Calculated properties

| Crystal | Space group | Case | experiment | Method | Result |
|---|---|---|---|---|---|
| FePdSnGeS4 | P21/c | - | - | r2SCAN+rVV10 | formation energy per atom -0.48 eV/atom |
| cubic CaFeSn₃ | Pm3̄n | - | - | r2SCAN | maximum on-site magnetic moment 2.42 Bohr magnetons; magnetization 0.00 T; magnitude of the spin polarization at the Fermi level 0.00 %; energy of the lowest non-ferromagnetic order relative to the ferromagnetic state -39 meV per magnetic atom |
| orthorhombic Cs₂AuBi (001) surface | Cmme | - | - | r2SCAN | specific surface energy 0.11 J m⁻² |
| monoclinic V₂MoO₆ | P2₁/c | - | - | r2SCAN+U | density 5.20 g/cm^3; energy relative to competing phases 6 meV atom⁻¹ |
| marcasite-type iron diselenide | - | - | - | r2SCAN | G 102 GPa; elastic modulus (E) 240 GPa |
| cubic TaTc₃O₁₂ | Im3̄m | - | - | r2SCAN | density 5.15 g/cm^3; energy relative to competing phases 85 meV atom⁻¹; cohesion energy 5.49 eV/atom; Fermi-level density of states 0.21 per eV per atom |
| monoclinic HfWO₄ | P2₁ | - | - | r2SCAN+U | density 9.70 g/cm^3; energy relative to competing phases 36 meV atom⁻¹ |
| tetragonal trimagnesium diantimonide | I4̄2d | spin polarization neglected | Mg3Sb2 (hexagonal, P-3m1): density 3.99 g/cm³ (298 K) | r2SCAN+rVV10 | density 3.60 g/cm^3; cohesion energy 2.69 eV/atom |